Computed values

| Formula | Symmetry | Theory | R(450 nm) [%] | R(550 nm) [%] | R(633 nm) [%] | R(650 nm) [%] |
|---|---|---|---|---|---|---|
| IrNi$_{9}$Zn$_{2}$ | P4/mmm | r2SCAN | 63 | 68 | 69 | 70 |
| CoCuGe$_{2}$Zr$_{2}$ | P3m1 | r2SCAN | 49 | 53 | 53 | 53 |